{"compound": "hydroxylated cubic bixbyite Y2O3(111) (3.1 bridging OH/nm²)", "system": "C atom (in C2H6Al; bonded to 3 H and Al; C-Al 1.99 Å) of the adsorbed product of the step O-H* + AlMe3 → O-AlMe2* + CH4, at a coverage of 0.52/nm²", "method": "r²SCAN on r²SCAN+rVV10 geometries", "remark": "the product may have lower forms", "C Bader charge (ground state) [e]": -0.67, "net Bader charge of the core-ionized carbon atom, core-hole charge included [e]": -1.34, "adsorbate's uptake of Bader electrons in response to core ionisation (overstates the charge transfer)": 0.10}
{"compound": "bare β-Si3N4(0001)", "system": "C atom (bonded to H and 2 C, and to N of the surface) of intact adsorbed RuCp2, coverage 0.67 per nm²", "method": "r²SCAN on r²SCAN+rVV10 geometries", "remark": "the surface is metastable, as it has a lower form; partly dissociated, with a bond stretched by over 18%", "net Bader charge of the core-ionized carbon atom, core-hole charge included [e]": -0.65}
{"compound": "bare 4H-SiC(11-20)", "system": "C atom (bonded to H and 2 C; one of 2 alike) of intact adsorbed pyridine, coverage 0.93 per nm²", "method": "r²SCAN on r²SCAN+rVV10 geometries", "C Bader charge (ground state) [e]": -0.06, "net Bader charge of the core-ionized carbon atom, core-hole charge included [e]": -1.22, "adsorbate's uptake of Bader electrons in response to core ionisation (overstates the charge transfer)": 0.38, "initial-state C 1s CLS range over like atoms (max − min) [eV]": 0.17}
{"compound": "hydroxylated wurtzite ZnO(10-10) with 3.0 on-top OH, 3.0 μ-OH and 3.0 H2O per square nanometre", "system": "C atom (in C4H10AlO; bonded to H, O and 2 C) of the adsorbed product of the step O-H* + AlMe2(OiPr) → O-AlMe(OiPr)* + CH4, at a coverage of 0.75/nm²", "method": "r²SCAN on r²SCAN+rVV10 geometries", "remark": "the product may have lower forms", "C Bader charge (ground state) [e]": 0.58, "net Bader charge of the core-ionized carbon atom, core-hole charge included [e]": -0.54, "adsorbate's uptake of Bader electrons in response to core ionisation (overstates the charge transfer)": 0.11}
{"compound": "bare TiN(100)", "system": "C atom (bonded to 3 H and C; one of 4 alike) of intact adsorbed Hf(NEtMe)4, coverage 0.56 per nm²", "method": "r²SCAN on r²SCAN+rVV10 geometries", "remark": "the hole is probably overscreened in this small cell; a charge-transfer final state, so the main line may lie higher", "net Bader charge of the core-ionized carbon atom, core-hole charge included [e]": -1.15, "adsorbate's uptake of Bader electrons in response to core ionisation (overstates the charge transfer)": 0.67}
{"compound": "α-cristobalite SiO2(101) with 2.4 OSiMe3 and 2.4 OH per nm²", "system": "C atom (in a molecule with no bond to the surface; bonded to 3 H and N; C-N 1.45 Å; one of 7 alike) of intact adsorbed Sn(NMe2)4, coverage 0.61 per nm²", "method": "r²SCAN on r²SCAN+rVV10 geometries", "remark": "one of several forms of this termination; at best metastable, as a reacted form is lower", "C Bader charge (ground state) [e]": 0.34, "net Bader charge of the core-ionized carbon atom, core-hole charge included [e]": -0.77, "adsorbate's uptake of Bader electrons in response to core ionisation (overstates the charge transfer)": 0.06, "initial-state C 1s CLS range over like atoms (max − min) [eV]": 0.23}
{"compound": "bare Ir(111)", "system": "C atom (in C2H5Ga; bonded to 3 H and C) of reacted GaEt3 (split into C2H5Ga (on Ir) and 2 × C2H5 (on Ir)), coverage 0.98 per nm²", "method": "r²SCAN on r²SCAN+rVV10 geometries", "remark": "other products may be lower; a charge-transfer final state, so the main line may lie higher", "net Bader charge of the core-ionized carbon atom, core-hole charge included [e]": -1.09, "adsorbate's uptake of Bader electrons in response to core ionisation (overstates the charge transfer)": 0.66}
{"compound": "HfO2(-111) (monoclinic, hydroxylated, 2.3 terminal OH + 2.3 bridging OH + 2.3 H2O per nm²)", "system": "C atom (in C12H33HfN4; bonded to 3 H and C; one of 4 alike) of reacted Hf(NEtMe)4 (turned into C12H33HfN4 (with H from the slab, on Hf and O)), at a coverage of 0.76/nm²", "method": "r²SCAN on r²SCAN+rVV10 geometries", "remark": "other products may be lower", "C Bader charge (ground state) [e]": -0.03, "net Bader charge of the core-ionized carbon atom, core-hole charge included [e]": -1.11, "adsorbate's uptake of Bader electrons in response to core ionisation (overstates the charge transfer)": 0.13, "initial-state C 1s CLS range over like atoms (max − min) [eV]": 0.43}
{"compound": "bare Mo(110)", "system": "C atom (bonded to 3 H and N; one of 4 alike) of intact adsorbed Mo(NtBu)2(NMe2)2, coverage 0.65 per nm²", "method": "r²SCAN on r²SCAN+rVV10 geometries", "remark": "at best metastable, as a reacted form is lower", "C Bader charge (ground state) [e]": 0.27, "net Bader charge of the core-ionized carbon atom, core-hole charge included [e]": -0.82, "adsorbate's uptake of Bader electrons in response to core ionisation (overstates the charge transfer)": 0.60}
{"compound": "hydroxylated monoclinic ZrO2(-111), with 2.3 terminal OH, 2.3 bridging OH and 2.3 H2O per nm²", "system": "C atom (in C2H6Ga; bonded to 3 H and Ga; one of 2 alike) of the adsorbed product of the step O-H* + GaMe3 → O-GaMe2* + CH4, coverage 0.75 per nm²", "method": "r²SCAN on r²SCAN+rVV10 geometries", "remark": "the product may have lower forms", "C Bader charge (ground state) [e]": -0.35, "net Bader charge of the core-ionized carbon atom, core-hole charge included [e]": -1.20, "adsorbate's uptake of Bader electrons in response to core ionisation (overstates the charge transfer)": 0.12, "initial-state C 1s CLS range over like atoms (max − min) [eV]": 0.23}
{"compound": "bixbyite In2O3 exposing an adsorbate-free (111) plane", "system": "C atom (bonded to 3 H and C; 2.3 Å above the adsorbate-free surface's top heavy atom; one of 3 alike) of intact adsorbed Hf(NEtMe)4, at a coverage of 0.56/nm²", "method": "r²SCAN on r²SCAN+rVV10 geometries", "C Bader charge (ground state) [e]": -0.03, "net Bader charge of the core-ionized carbon atom, core-hole charge included [e]": -1.11, "adsorbate's uptake of Bader electrons in response to core ionisation (overstates the charge transfer)": 0.14, "initial-state C 1s CLS range over like atoms (max − min) [eV]": 0.68}
{"compound": "Si(100)-(2×1) with every dimer capped by one OH and one H, the OH groups aligned on one side of the row", "system": "C atom (in a molecule with no bond to the surface; bonded to 3 H and Si; one of 6 alike) of intact adsorbed SiMe3(NHSiMe3), at a coverage of 0.85/nm²", "method": "r²SCAN on r²SCAN+rVV10 geometries", "remark": "the surface is metastable, as it has a lower form", "C Bader charge (ground state) [e]": -0.68, "net Bader charge of the core-ionized carbon atom, core-hole charge included [e]": -1.38, "adsorbate's uptake of Bader electrons in response to core ionisation (overstates the charge transfer)": 0.06, "initial-state C 1s CLS range over like atoms (max − min) [eV]": 0.31}